Simulation summary

r2SCAN gives monoclinic Au₂Al₃Si₅ (P2₁/m, #11) an energy of formation of -0.2 eV per atom. r2SCAN+rVV10 predicts that triclinic BiNbSb₂Te₆ (P1, #1) has an energy of formation of -0.3 eV per atom.